Computed values

atomic F adsorbed on Ru/Si-terminated CsCl-type RuSi(110) precovered with 12.3 F per nm² (periodic surface cell of 0.97 square nanometres) was studied in rev-vdW-DF2 (remark: the surface itself rearranges; the layer rearranges into a lower form than its reference; the layer has a lower arrangement that the search missed; may include a further rebuilding of the surface), where its d(F_ads–Si_surf), shortest equals 1.66 angstrom and its d(F_ads–Ru_surf), shortest equals 2.37 angstrom.